Simulation summary

| formula | symmetry | theory | result | expt. |
|---|---|---|---|---|
| Ni3InN | Pm-3m | DFT-r2SCAN | density ρ 8.96 g/cm³; E_compound − E_competing phases -37 meV atom⁻¹; cohesive energy (E_coh) 4.37 eV atom⁻¹; total DOS at the Fermi energy 0.30 per eV per atom | - |
| cubic ZnPo | F-43m | DFT-HSE06 | theoretical direct gap E_g^dir 0.42 eV; density ρ 7.10 g/cm³; E_compound − E_competing phases -366 meV atom⁻¹ | density 7.2 g/cm³ (sphalerite) |
| orthorhombic CuRbBr2 | Cmcm | r2SCAN+rVV10 | ΔH_f -1.15 eV atom⁻¹ | - |
| orthorhombic TaSr2Na3O6 | Fddd | PBE0 | net magnetic moment μ 0.00 μB per atom | - |